Calculated properties

* 4H-SiC (P63mc), Mg on Si's site next to Mg on Si's site, 4H polytype, charge +1, spin 5/2, on the hexagonal site of Si and the quasi-cubic site of Si, about Cs symmetry, nucleus: C with 4 Si at 1.88 to 1.89 Å, 5.58 Å from the atom with the most spin, mean of 2 alike: HSE06 ¹³C isotropic hyperfine parameter a_iso 3.19 MHz, axial component b of the carbon-13 hyperfine tensor (A∥ = a + 2b) 2.06 MHz, ∫(ρ↑ − ρ↓) dV over the atom's Voronoi cell 0.107 electrons, s-orbital spin population in the atom's PAW sphere 0.004 electrons, spin-up minus spin-down p occupation in the atom's PAW sphere 0.065 electrons